compound & system & functional & remark & lattice thermal conductivity at 300 K (1e21 defects/cm³) [W/(m K)] \\
\hline
3C-SiC & Mn on C's site, charge +2, 3 unpaired electrons, Mn relaxed off the site, like an interstitial beside a vacancy, no free-carrier scattering & r2SCAN + T-matrix and Boltzmann transport & this method missed its lab check on dopants that give free carriers; the defect's scattering is probably a little low; leaves out scattering by the defect's spin or reorientation; may not be converged in the phonon mesh; rough, as it's largely extrapolated to long waves & 67.0 \\